Computed values

Within r2SCAN+rVV10, At1 La2 N1 O1 (space group C2/m, No. 12) is found to have a lanthanum 5d occupation number per atom of 1.5, a DOS-weighted average of E − E_VBM over occupied La 5d states of -2.22 eV, a lanthanum 4f occupation number per atom of 0.2, a DOS-weighted average of E − E_VBM over occupied La 4f states of -1.40 eV, an oxygen 2p occupation number per atom of 4.7 and a DOS-weighted average of E − E_VBM over occupied O 2p states of -2.87 eV.
Within r2SCAN+rVV10, ordered Sr0.5Ca0.5Te (space group P4/mmm, No. 123) is found to have a tellurium 5s occupation number per atom of 1.8, a DOS-weighted average of E − E_VBM over occupied Te 5s states of -9.89 eV, a tellurium 5p occupation number per atom of 5.4 and a DOS-weighted average of E − E_VBM over occupied Te 5p states of -1.46 eV.
Within DFT-r2SCAN, the Er-Mg-Sn compound ErMgSn (space group I4/mmm, No. 139) is found to have an erbium 5d occupation number per atom of 2.2, an occupied Er 5d band centre relative to E_F of -1.85 eV, a tin 5s occupation number per atom of 1.4, an occupied Sn 5s band centre relative to E_F of -7.56 eV, a tin 5p occupation number per atom of 3.6 and an occupied Sn 5p band centre relative to E_F of -2.21 eV.
the scandium titanium arsenide Sc3TiAs4 (space group Cmmm, No. 65) was studied in DFT-r2SCAN, where its scandium 3d occupation number per atom equals 1.8, its titanium 3d occupation number per atom equals 2.8, its occupied Ti 3d band centre relative to E_F equals -2.68 eV, its arsenic 4s occupation number per atom equals 1.6, its occupied As 4s band centre relative to E_F equals -11.27 eV and its arsenic 4p occupation number per atom equals 4.0.
Within DFT-r2SCAN, the Er-Ir-Ga compound ErIrGa (space group Pnma, No. 62) is found to have a gallium 4p occupation number per atom of 2.2 and an occupied Ga 4p band centre relative to E_F of -3.27 eV.
Within DFT-r2SCAN, the La-Ni-Pd compound LaNiPd (space group Immm, No. 71) is found to have a palladium 4d occupation number per atom of 9.3 and an occupied Pd 4d band centre relative to E_F of -3.33 eV.
Within r2SCAN+U, the cesium vanadium fluoride CsVF4 (space group P2/c, No. 13) is found to have a cesium 5p occupation number per atom of 6.0, a DOS-weighted average of E − E_VBM over occupied Cs 5p states of -7.38 eV, a vanadium 3d occupation number per atom of 2.9, a DOS-weighted average of E − E_VBM over occupied V 3d states of -2.33 eV, a fluorine 2p occupation number per atom of 5.7 and a DOS-weighted average of E − E_VBM over occupied F 2p states of -4.61 eV.
the Ba-Au-Ga compound BaAuGa2 (space group Cmcm, No. 63) was studied in DFT-r2SCAN, where its barium 5p occupation number per atom equals 5.9, its occupied Ba 5p band centre relative to E_F equals -13.92 eV, its gold 5d occupation number per atom equals 9.5, its occupied Au 5d band centre relative to E_F equals -5.21 eV, its gallium 4s occupation number per atom equals 1.4 and its occupied Ga 4s band centre relative to E_F equals -5.88 eV.